{"compound": "amorphous Al2O3 with 7.2 F per nm²", "system": "band of the antisymmetric Al-F stretch of F bonded to two Al (one mode per cell), 1.1 nm² cell", "method": "r²SCAN+rVV10", "remark": "such values missed their lab check in r2SCAN+rVV10; one small patch, and a learned potential made the glass; less sure, as it couples to atoms that were held", "harmonic wavenumber [cm^-1]": 579}
{"compound": "monoclinic IGZO", "space_group": "#10", "system": "tin-vacancy pair (Sn_Ga–Vac_In), cation-ordered model, 6-fold O-coordinated In site, mean neighbour distance 2.19 Å, spin moment 2 μB at charge +2 and 1 μB at charge +1", "method": "r²SCAN", "remark": "the same atoms are lower as another defect; one charge would lose its carrier to a band", "total mass-weighted distortion ΔQ (+2/+1) [amu^½ Å]": 1.81, "largest single-atom relaxation between charge states +2 and +1 [Å]": 0.11}